Calculated properties

When solid Fe(1,1,1,5,5,5-hexafluoroacetylacetonate)2 (molecular crystal, space group C2/c, 4 formula units per primitive cell, an ordered model of a disordered crystal) is calculated with rev-vdW-DF2, the mean Fe-O bond length is 1.945 Å, the shortest intermolecular O-O contact is 2.81 Å, the shortest intermolecular F-H contact is 2.54 Å, the shortest intermolecular F-F contact is 2.81 Å and the shortest intermolecular Fe-Fe contact is 2.88 Å.